formula; symmetry; functional; volume per atom [A^3/atom]
Pt3Se4Te2; Cm; rVV10; 23